Simulation summary

silanol-terminated SiO2(101) in the α-cristobalite structure, α_OH = 4.9 OH/nm² (single silanols only), reaction O-H* + B(OEt)3 → O-B(OEt)2* + EtOH (first ligand exchange), 1.63 nm² supercell
functional: transition-state theory on r2SCAN+rVV10
remark: this method missed its lab check on barriers; a higher saddle may lie on the way
log10 of the rate coefficient in s⁻¹ for crossing the barrier out of the adsorbed state at 100 °C: 0.0
log10 of the rate coefficient in s⁻¹ for crossing the barrier out of the adsorbed state at 200 °C: 2.4
log10 of the rate coefficient in s⁻¹ for crossing the barrier out of the adsorbed state at 300 °C: 4.0
log10 of the rate coefficient in s⁻¹ for crossing the barrier out of the adsorbed state at 400 °C: 5.0

bare Cu(111), reaction [C2H5S]* + Ru(tmm)(CO)3 → [C2H5S]Ru(tmm)(CO)2* + CO (Ru(tmm)(CO)3 = tricarbonyl(trimethylenemethane)ruthenium) at a full inhibitor layer of ethanethiol (bound by EtSH → C2H5S* + ½ H2; 6.1 per nm²), less one molecule per cell,, 1.48 nm² cell
functional: r2SCAN+rVV10
remark: not checked against measurements
energy of the adsorbed products relative to the separated reactants: 0.92 eV
net reaction energy with reactants and products at infinite separation: 1.02 eV

gas-phase reaction La(NH2)3 → La(NH2)2 + NH2
functional: CCSD(T)//PBE0-D3(BJ)
remark: not checked against measurements
bond dissociation enthalpy at 298 K: 385.1 kJ mol⁻¹

one added water molecule (whole or as two hydroxyls) in amorphous Ga-Zn oxide (Ga:Zn = 1:1), at a site beside a void where it rests at charge 0 as two hydroxyls, with O bonded to Ga at 2.01 Å, Zn at 2.10 Å, Ga at 2.14 Å, and O bonded to Ga at 2.01 Å, Zn at 2.04 Å, Fermi level at the conduction band minimum, against water vapour
functional: DD-PBE0
remark: a learned potential made the glass; not checked against measurements, and a related check on crystals missed; without dispersion; one site in one model
defect formation energy, q = 0: -0.29 eV

H diffusion along the fcc Rh Σ3[1-10](111) STGB
functional: RPBE
remark: the same calculation in r2SCAN missed its lab check
E_m(H_i) along [1-10]: 0.35 eV
E_m(H_i) along [11-2]: 0.35 eV

α-AlF3(01-12) (CN = 5 site), reaction Al(C2H5)* + F* + C2H6(g) → Al(C2H5)2* + HF(g) at a top Al atom (originally bonded to 5 F), 1.92 nm² supercell
functional: ωB97M-V//r2SCAN+rVV10
remark: not checked against measurements; a state may be metastable
reaction energy of ligand uptake: 3.92 eV

reaction Ni(PF3)4(g) + 1/2 [AlCl3]2(g) + 3/2 H2(g) → NiAl(s) + 4 PF3(g) + 3 HCl(g)
functional: ωB97M(2) with measured sublimation enthalpies and rev-vdW-DF2's formation energy of the solid
remark: the same calculation in ωB97M-V missed its lab check
Δ_rH(298 K): 6.20 eV

ZnInGaO4 (space group R3m), hafnium substituting for zinc (HfZn)
functional: HSE
nearest-neighbour distance d_NN of Hf (neighbour: O), charge +2: 1.97 Å
off-centre displacement of the Hf atom at charge +2: 0.06 Å

SiH2Cl2 on hydroxylated wurtzite ZnO(0001) (5.6 bridging OH/nm²), coverage 0.92 per nm², reacted: split into SiH2Cl (on O) and Cl (on Zn), 1 Si-Cl bond opened
functional: HSE06-D3//r2SCAN+rVV10
remark: not checked against measurements; the slab has an unscreened polarization field; other products may be lower
reactive chemisorption energy, gas-phase reference (negative = exothermic): -3.46 eV

amorphous indium gallium zinc oxide with an atomic ratio of In:Ga:Zn = 4:1:1, O atom (bonded to 1 In and 2 Ga; 2.47 Å from the defect) at an O vacancy holding one H (charge -1; as H on metal; the missing O was bonded to 1 In and 2 Ga; nearest metals Zn at 1.7 Å, In at 1.8 Å, In at 2.3 Å, In at 2.4 Å and Ga at 3.5 Å)
functional: r²SCAN
remark: not checked against measurements; a learned potential made the glass; metals trap two of the electrons, and in HSE06 such forms are almost never as stable as charge +1; without the cell's charged background, about 0.2 eV higher per unit of positive charge; with the core hole its sign may differ
O 1s binding energy shift in the initial-state approximation, relative to the O mean in the pristine film: 0.17 eV
O 1s BE shift (initial state only, same atom, defective minus pristine): 0.03 eV

(111)-oriented bixbyite In2O3 with a hydroxylated surface (bridging OH: 3.4 nm⁻²), band of the antisymmetric Hf-Cl stretch of Cl bonded to Hf (mixed with the skeletal bend at In bonded to six O; antisymmetric In-O stretch of OH bonded to three In; the lower in wavenumber of 2 such; one mode per cell) at the reacting site after the step O-H* + HfCl4 → O-HfCl3* + HCl, 1.8 nm² surface cell
functional: GGA-PBEsol
remark: the product may have lower forms
average length of the stretching bonds: 2.427 Å

Si₂Ge≡Ge• centre near the SiO2/relaxed Si0.25Ge0.75(001) interface, 1.4 Å into the Si0.25Ge0.75 from interface 1, total charge 0, reaction: Ge• + H2O → Ge-OH + H
functional: r2SCAN + harmonic transition-state theory
remark: one path at one site in one model; the released atom ends up bonded, not free; only H's modes are counted; no tunnelling; not checked against measurements
forward H/D kinetic isotope effect at 125 °C: 6.8
forward H/D kinetic isotope effect at 400 °C: 3.1
hydrogen/deuterium rate ratio of the back reaction at 125 °C: 2.5
hydrogen/deuterium rate ratio of the back reaction at 400 °C: 1.8